Calculated properties

r2SCAN run on Rb₂Ca₂SbBi (space group P4mm), +3% strain along the [100] axis, no transverse cell relaxation finished: average nearest-neighbor distance = 3.393 Å, shortest Rb nearest-neighbour distance = 3.792 Å, longest Rb–neighbour distance in the first coordination sphere = 4.785 Å
HSE06 run on ordered Cd₀.₄Zn₀.₆S₀.₄Te₀.₆ (space group R3m), (0001) in-plane biaxial strain of +2.4%, no out-of-plane cell relaxation finished: average nearest-neighbor distance = 2.592 Å, shortest Zn nearest-neighbour distance = 2.355 Å, longest Zn–neighbour distance in the first coordination sphere = 2.685 Å
HSE06 run on FeAsTe (space group P2₁/c), -3% strain along the [010] axis, no transverse cell relaxation finished: average nearest-neighbor distance = 2.365 Å, shortest Te nearest-neighbour distance = 2.504 Å, longest Te–neighbour distance in the first coordination sphere = 2.641 Å
r2SCAN run on NbHfC (space group P3m1), same cell size and shape as NbWC finished: average nearest-neighbor distance = 2.163 Å, average distance from the Hf site to its 3 nearest neighbors = 2.201 Å
r2SCAN run on MgZnIn (space group F-43m), same cell size and shape as MgAuIn finished: average nearest-neighbor distance = 2.794 Å, average distance from the Zn site to its 8 nearest neighbors = 2.794 Å
PBEsol run on In2SeS (space group R3m), on the lattice of Y2SeS finished: average nearest-neighbor distance = 2.727 Å, average distance from the In site to its 6 nearest neighbors = 2.804 Å
r2SCAN run on chalcopyrite CdSiP₂, (001) in-plane biaxial strain of -1.5%, no out-of-plane cell relaxation finished: average nearest-neighbor distance = 2.309 Å, shortest Cd nearest-neighbour distance = 2.536 Å, longest Cd–neighbour distance in the first coordination sphere = 2.536 Å
r2SCAN run on Pb5S4Se (space group R3m), on the lattice of Hg5S4Se finished: average nearest-neighbor distance = 2.662 Å, average distance from the Pb site to its 4 nearest neighbors = 2.696 Å